{"formula": "α-cristobalite SiO2(101) with 4.9 single silanols per nm²", "case": "reaction O-Si(nPr)(OMe)2* + H2O → O-Si(nPr)(OH)(OMe)* + MeOH (co-reactant's ligand exchange; following O-H* + Si(nPr)(OMe)3 → O-Si(nPr)(OMe)2* + MeOH; the grafted Si is bonded to one O of the surface), 1.63 nm² cell", "xc": "HSE06-D3(BJ)//r²SCAN+rVV10", "remark": "not checked against measurements", "E_ads of the unreacted molecule (negative = bound) [eV]": -0.71, "reaction energy with both reactants and products at infinite separation [eV]": 0.14, "reaction energy ΔE, separated reactants → separated products, at the most favorable site found [eV]": -0.03, "pre-desorption reaction energy, from separated reactants to adsorbed products [eV]": -0.41, "product desorption energy [eV]": 0.55}
{"formula": "InGaZnO4 (R3m) with Al on 11.1% of the Ga sites (1.4×10²¹ cm⁻³)", "case": "crystal with Ga and Zn in separate layers, periodic array of neutral dopants, at the undoped r2SCAN lattice, no spin-orbit coupling", "xc": "r2SCAN", "remark": "not checked against measurements", "scattering potential of the dopant for conduction electrons (product of cell volume and r.m.s. matrix element, wave vector change 0.73 Å⁻¹, 1.51 eV from the band edge) [eV Å³]": 34}
{"formula": "non-crystalline InGaZnO4", "case": "In atom (bonded to 5 O and 1 H; to 6 O without the defect; 2.06 Å from the defect) (the lower in coupling of 2 such) at an O vacancy holding two H (charge 0; as two H on metals; the missing O was bonded to 3 In and 1 Ga; nearest metals Ga at 1.7 Å, In at 2.1 Å, In at 2.3 Å, In at 2.6 Å and Zn at 3.4 Å)", "xc": "HSE06 on r²SCAN geometries", "remark": "such values missed their lab check, which had only other elements; a learned potential made the glass", "nuclear quadrupole interaction constant C_Q(¹¹⁵In) [MHz]": 90}
{"formula": "thermal ALD of CoSi on Co/Si-terminated CoSi(100) from Co(Me-amd)2, then SiH2Cl2", "case": "doses: 10 Pa for 2 s then 100 Pa for 10 s, with 5 s purges, Me-amd: N,N'-dimethylacetamidinate", "xc": "a mean-field microkinetic model on rev-vdW-DF2 (worse than guessing on published processes)", "remark": "this model missed its lab check; growth from the precursor alone may be false; the precursor already loosens a ligand as it lands; the model has no sink for the precursor's carbon, so any that stays limits growth; some by-products' volatility is assumed; by-products leave only because the model's crowding weakens their binding; unlimited, CVD-like growth from an endless supply of gas, off the film's composition, with solid C favoured", "net Co growth per cycle at 100 °C [atoms/nm²]": 3.3, "net Si growth per cycle at 100 °C [atoms/nm²]": 6.6, "net Co growth per cycle at 300 °C [atoms/nm²]": 17000, "net Si growth per cycle at 300 °C [atoms/nm²]": 34000, "net Co growth per cycle at 400 °C [atoms/nm²]": 72000, "net Si growth per cycle at 400 °C [atoms/nm²]": 2600}
{"formula": "pristine Ir(111)", "case": "Cl atom (in Cl2Si; bonded to Si) of reacted Si2Cl6 (split into Cl2Si (on Ir), Cl3Si (on Ir) and Cl (on Ir)), adsorbate coverage of 0.98 per nm²", "xc": "r²SCAN+rVV10", "remark": "other products may be lower", "Cl-Si bond distance [angstrom]": 2.04, "z coordinate relative to the highest non-hydrogen atom of the slab without adsorbate [angstrom]": 3.6}
{"formula": "Si(001)-(2×1):H with one C atom in the nearest like top-layer position not directly bonded to the reaction site, which is itself not part of the H coverage", "case": "reaction SiHCl3(g) → SiHCl2* + Cl* (dissociative adsorption) at the two atoms of one dimer (bare Si and bare Si), surface supercell of 2.36 nm²", "xc": "transition-state theory on RPBE//r²SCAN+rVV10", "remark": "r2SCAN+rVV10 missed its lab check on barriers", "log rate (base 10, s⁻¹ per free site) with the gas at 1 Torr as the initial state, at 400 °C": -2.4, "log rate (base 10, s⁻¹ per free site) with the gas at 1 Torr as the initial state, at 600 °C": -1.5, "log rate (base 10, s⁻¹ per free site) with the gas at 1 Torr as the initial state, at 800 °C": -0.9, "log rate (base 10, s⁻¹ per free site) with the gas at 1 Torr as the initial state, at 1000 °C": -0.5}
{"formula": "gaseous bis(tert-butylamino)silane (SiH2(NHtBu)2)", "case": "C atom (bonded to N and 3 C; one of 2 alike), free molecule", "xc": "r²SCAN on r²SCAN+rVV10 geometries", "atoms-in-molecules (AIM) charge on C in the ground state [e]": 0.46, "QTAIM charge of C in the presence of the core hole, including the hole's charge [e]": -0.67}
{"formula": "gaseous GaCl3(OMe2)", "case": "name: trichloro(dimethyl ether)gallium", "xc": "binary-encounter-Bethe (BEB) theory on Hartree-Fock orbitals with an ωB97M-V threshold", "remark": "not checked against measurements", "electron-impact total ionization cross section (TICS) at 100 eV [Å²]": 17.8, "electron-impact total ionization cross section (TICS) at 200 eV [Å²]": 14.3, "electron-impact total ionization cross section (TICS) at 500 eV [Å²]": 8.61, "electron-impact total ionization cross section (TICS) at 1000 eV [Å²]": 5.31}
{"formula": "amorphous In-Zn oxide (In:Zn = 1:1)", "case": "O atom (bonded to 3 In and 1 Zn; 3.18 Å from the defect) at interstitial H (charge -1; as a hydroxyl; nearest metals In at 2.3 Å, In at 2.7 Å, Zn at 2.8 Å, In at 2.8 Å and Zn at 3.0 Å)", "xc": "r2SCAN", "remark": "such values missed their lab check; a learned potential made the glass; it may ionize in a larger cell; metals trap two of the electrons, and in HSE06 such forms are almost never as stable as charge +1; includes a lasting rearrangement of the glass", "¹⁷O C_Q [MHz]": 2.30, "EFG asymmetry parameter η": 0.54}
{"formula": "non-crystalline In2O3", "case": "In atom (bonded to 6 O; 2.29 Å from the defect) at an O vacancy (charge +2; the missing O was bonded to 4 In; nearest metals In at 2.1 Å, In at 2.2 Å, In at 2.3 Å, In at 2.7 Å and In at 3.5 Å)", "xc": "r2SCAN", "remark": "such values missed their lab check, which had only other elements; a learned potential made the glass; the structure isn't a minimum in HSE06; includes a lasting rearrangement of the glass", "nuclear quadrupole interaction constant C_Q(¹¹⁵In) [MHz]": -194, "EFG asymmetry parameter η": 0.39}
{"formula": "two-atom system of uncharged H and Ru in free space", "case": "zero of energy at infinitely separated atoms, lowest electronic state obtained", "xc": "scalar-relativistic ωB97M-V", "remark": "not checked against measurements", "interaction energy ΔE_int at 0.25 Å [eV]": 580.7, "interaction energy ΔE_int at 0.3 Å [eV]": 401.0, "interaction energy ΔE_int at 0.35 Å [eV]": 284.6, "interaction energy ΔE_int at 0.4 Å [eV]": 204.4, "interaction energy ΔE_int at 0.45 Å [eV]": 147.9, "interaction energy ΔE_int at 0.5 Å [eV]": 107.8}
{"formula": "reaction Mo((CH3)3CN)2(N(CH3)2)2(g) + 8 SiHCl3(g) → MoSi2(s) + 6 SiCl4(g) + 2 CH3C(CH2)CH3(g) + 2 CH3NCH2(g) + 6 H2(g) + N2(g)", "xc": "ωB97M-V with measured sublimation enthalpies and rev-vdW-DF2's formation energy of the solid", "remark": "this method missed its lab check", "heat of reaction at 298 K (ΔH) [eV]": 0.24}
{"formula": "adsorbed Si2 on the Si-terminated (011) facet of IrSi (axes chosen so that b < a < c)", "xc": "rev-vdW-DF2", "remark": "this method missed its lab check", "formation energy referenced to gas-phase SiH4 and H2 [eV]": -1.21}
{"formula": "amorphous phase of In-Ga-Zn-O with 1:3:2 cation stoichiometry", "case": "11 O atoms (those within 4 Å of the defect) at an O vacancy (charge 0; the missing O was bonded to 2 Ga and 1 Zn; nearest metals Ga at 1.5 Å, Ga at 1.8 Å, Zn at 2.7 Å, Ga at 3.4 Å and Zn at 3.5 Å)", "xc": "r2SCAN", "remark": "not checked against measurements; a learned potential made the glass", "site-averaged initial-state O 1s CLBE shift relative to the same sites without the defect [eV]": 0.15}
{"formula": "gaseous AlBr3", "case": "name: aluminium tribromide", "xc": "binary-encounter-Bethe (BEB) theory on Hartree-Fock orbitals with an ωB97M-V threshold", "remark": "not checked against measurements", "electron-impact total ionization cross section (TICS) at 100 eV [Å²]": 12.9, "electron-impact total ionization cross section (TICS) at 200 eV [Å²]": 9.59, "electron-impact total ionization cross section (TICS) at 500 eV [Å²]": 5.34, "electron-impact total ionization cross section (TICS) at 1000 eV [Å²]": 3.17}
{"formula": "clean C54-TiSi2(001)", "case": "surface Ti atom (bonded to 8 Si, and to In of the adsorbate; 0.1 Å below the adsorbate-free surface's top heavy atom) beside reacted InMe3 (split into C2H6In (on Si and Ti) and CH3 (on Si)), adsorbate coverage of 0.64 per nm²", "xc": "r²SCAN on r²SCAN+rVV10 geometries", "remark": "the thin slab distorts; the surface is metastable, as it has a lower form; other products may be lower", "atoms-in-molecules (AIM) charge on Ti in the ground state [e]": 1.21, "QTAIM charge of Ti in the presence of the core hole, including the hole's charge [e]": 0.80}